Computed values

Ta_Si in ScSi(010) (Sc-terminated, site depth 5.4 Å), axes labelled so that c < a < b; rev-vdW-DF2 (remark: run without spin, though it may be magnetic); h_Ta above the clean-surface top atomic plane: -5.24 Å; off-center displacement of Ta: 0.15 Å; nearest-neighbor Ta–Si distance: 2.55 Å; nearest-neighbor Ta–Sc distance: 2.80 Å; Bader charge of the tantalum atom: -0.97 e; maximum relaxation distance of any host atom: 0.20 Å